{"compound": "AlF3/α-AlF3(01-12) with one AlF3 unit added", "system": "added Al atom (originally bonded to 5 F) carrying 1 PEt3, lateral cell area of 1.92 nm²", "method": "r2SCAN+rVV10", "remark": "a state may be metastable", "Bader charge of the Al atom [e]": 2.57, "total Bader charge of the ligands [e]": 0.16, "outward displacement of the Al atom [Å]": 0.38, "length of the Al atom's shortest bond to the surface [Å]": 1.83, "number of the Al atom's remaining bonds to the surface": 3}